First-principles data

With rev-vdW-DF2, we obtain for As in place of one Ni atom 0.5 Å below the Ni/Si-terminated NiSi(111) surface (axes b < a < c, As relaxes off the site) (remark: this method missed its lab check on pure metals; reference state: metastable, as a structure with a displaced host atom lies over 1 eV lower) a solute segregation energy (zero at the corresponding site 4.0 Å deep, negative where this site is more stable) of -2.56 eV. Calculations on layered hexagonal GaN doped with 33.3 cat% In, held flat (wz (0001) in-plane lattice, ε<sub>∥</sub> = 0%, 1 SQS, Ga<sub>32</sub>In<sub>16</sub>N<sub>48</sub>) with LDA (remark: not checked against measurements) yield a lattice constant a of 3.268 angstrom and a lattice constant c of 5.240 angstrom. With HSE06 ΔSCF on r2SCAN+rVV10 geometries, we obtain for an O atom (bonded to C and Si, and to Hf of the surface) of intact adsorbed SiMe3(OMe) on amorphous HfO<sub>2</sub> bearing 6.7 OH groups per square nanometer (surface coverage 0.84 nm⁻²) (remark: its lab check passed, but had no case like this; one small patch, and a learned potential made the glass) an O 1s core ionization energy (relative to the vacuum level of the surface with no adsorbate, calibrated using one experimental peak) of 537.33 eV and an O 1s relative binding energy (substrate line set to zero) of 2.99 eV. Calculations on the etch step (*O)3Si(OH) + HF(g) → (*O)2SiF(OH) + *OH (HF breaking the Si-O back bond) on amorphous SiO2 with 1.4 free OH per nm² (at the Si that starts bonded to O at 1.62, O at 1.63, O at 1.65 and O at 1.66 Å, whose 1.66 Å bond breaks, 1.45 nm² cell) with r2SCAN+rVV10 (remark: not checked against measurements; one patch of a glass that a learned potential made; one site of one small amorphous model; the surface is metastable, as it has a lower form) yield an adsorption energy E<sub>ads</sub> before reaction (negative = exothermic) of -0.43 eV, a ΔE<sub>rxn</sub> from isolated reactants to product of -2.02 eV and a reaction energy from separated reactants to product at the most favorable site found of -2.13 eV.